DFT results

Compound	Symmetry	Case	Theory	Remark	Atomic p spin population ρ_p (PAW sphere) [electrons]
wurtzite AlN	P63mc	Be on Al's site next to a vacancy of Al, charge -1, spin 3/2, about Cs symmetry, nucleus: N with 1 Be at 1.76 Å and 2 Al at 1.87 Å, with the most spin	hybrid DFT (HSE06)	a state with opposed spins is lower; the ground state is unsure	0.502